Calculated properties

* corundum-type Ga₂O₃, Hf at the Ga position, 25% Hf substitution: LDA calculated largest spacing between adjacent energy levels near the Fermi level 2.268 eV, calculated energy of the lowest unoccupied state relative to the highest occupied state 0.000 eV [experiment: undoped Ga2O3 (α, corundum, R-3c): band gap = 5.1 eV]
* ordered GaAs₀.₅Sb₀.₅ [Pmn2₁, no. 31], Al at the Ga position (site 3 of 4), 1/16 substitution: r²SCAN calculated largest spacing between adjacent energy levels near the Fermi level 0.337 eV, calculated energy of the lowest unoccupied state relative to the highest occupied state 0.337 eV [experiment: undoped GaAs0.5Sb0.5 (alloy, F-43m): band gap = 0.81 eV]